{"compound": "AlVO4", "space_group": "F-43m, cubic", "system": "Ti_V defect, 25% Ti", "method": "DFT (PBEsol)", "theoretical widest gap in the density of states around EF [eV]": 3.112, "theoretical highest occupied to lowest unoccupied eigenvalue gap [eV]": 0.000}
{"compound": "Hf2WSi2", "space_group": "P4/mbm, tetragonal", "method": "DFT (PBEsol)", "ΔEf [eV per atom]": -0.77}
{"compound": "SC16 GaAs", "system": "Bi_As defect, 1 in 16", "method": "HSE06 hybrid DFT", "remark": "doubtful: it includes the strain energy of another functional's geometry", "substitution energy E_sub [eV]": 1.07}
{"compound": "Pt5GaAs", "space_group": "P4/mmm", "system": "neutral H interstitial, 28-atom cell", "method": "r2SCAN+SOC", "electronic DOS in a window of about ±0.4 eV centered on the Fermi energy [states/eV per atom]": 0.288}
{"compound": "SrAgAl6", "space_group": "P4/mmm, tetragonal", "method": "PET-OMAD-S (machine-learned potential)", "compression modulus [GPa]": 62}
{"compound": "La2NiAl4Ge2", "space_group": "I4/mmm, tetragonal", "system": "Y_La defect, 1 in 8", "method": "WC", "remark": "doubtful: it includes the strain energy of another functional's geometry", "substitution energy E_sub [eV]": -0.14}
{"compound": "TiNiGe half-Heusler", "method": "GW (G0W0@r2SCAN)", "theoretical band-gap energy [eV]": 0.86}
{"compound": "Ca2Nb4IrPt3", "space_group": "Amm2, orthorhombic", "method": "r2SCAN meta-GGA", "remark": "doubtful: it relaxed to a cell whose proportions differ from the given one's by over 8%", "compression modulus [GPa]": 137}